Simulation summary

fluorinated monoclinic HfO2(-111), with 18.3 F per nm², C atom (bonded to 3 H and N; C-N 1.45 Å; one of 9 alike) of intact adsorbed Ta(NMe2)5, coverage 0.76 per nm² / PBEsol ΔSCF on r2SCAN+rVV10 geometries (remark: not checked against measurements; the surface is metastable, as it has a lower form; a bond of the surface opens) / C 1s BE shift, ref. C bonded to 3 H and N in gaseous Ta(NMe2)5 2.81 eV
(100)-oriented Si0.5Ge0.5 with a bare surface (tilted dimers, p(2×2) superstructure), C atom (bonded to 3 H and N; one of 8 alike) of intact adsorbed Hf(NMe2)4, coverage 0.82 × 10¹⁴ cm⁻² / PBEsol ΔSCF on r2SCAN+rVV10 geometries (remark: not checked against measurements; one random arrangement of the alloy; a bond of the surface opens) / core-level C 1s binding-energy shift relative to C bonded to 3 H and N in gaseous Hf(NMe2)4, a mean over 8 such atoms -0.09 eV